Computed values

## rhombohedral Sc4AlN5 (R-3m, no. 166), +3% biaxial strain in the (0001) plane
DFT-PBE results
strain energy per atom: 27.73 meV/atom
average in-plane stress (σ_xx + σ_yy)/2 (tensile > 0): 13.12 GPa

## ZnSnBr6, nanosheet, +1% biaxial strain in its plane
PET-OMAD-S (machine-learned potential) results
strain energy per atom: 0.855 meV/atom
average in-plane stress (tensile positive): 0.286 N/m

## rhombohedral InGa2AlSb4 (R3m, no. 160), -1.5% uniaxial strain along [0001]
DFT-r2SCAN results
strain energy per atom: 2.009 meV/atom
longitudinal stress in uniaxial tension (+) or compression (−): -1.404 GPa

## WMoO6, nanosheet, +2.4% uniaxial strain along a shortest lattice vector
DFT-PBE results
strain energy per atom: 4.988 meV/atom
uniaxial membrane stress (negative in compression): 4.019 N/m